HSE gives AlB3O6 (P21) a calculated band gap of 8.42 eV.
r²SCAN predicts that Pd<sub>4</sub>Au<sub>5</sub>Sn<sub>3</sub> (P4/mmm) (no spin) has a heat of formation of -0.24 eV per atom.
r²SCAN+U predicts that SrCo<sub>3</sub>O<sub>6</sub> (Cm) has a net magnetic moment μ of 0.00 μB per atom.
r²SCAN predicts that Eu<sub>4</sub>As<sub>2</sub>O (I4/mmm) has a shear modulus G of 35 GPa and a Young's modulus (Y) of 87 GPa.
r²SCAN gives BaRu<sub>2</sub>Sb<sub>2</sub> (I4/mmm) a net magnetic moment μ of 0.00 μB per atom.
GGA-PBE predicts that Cr<sub>5</sub>MnAs<sub>2</sub> (P-4m2) has a B<sub>0</sub> of 207 GPa.
r²SCAN+D4 predicts that SeICl<sub>3</sub> (I-43m) has a calculated minimum direct band gap of 2.80 eV.
r²SCAN predicts that BaReF<sub>6</sub> (R-3) has a crystal density of 6.29 g/cm³, a ΔE vs. competing phases of -95 meV/atom and an E<sub>coh</sub> of 4.98 eV per atom.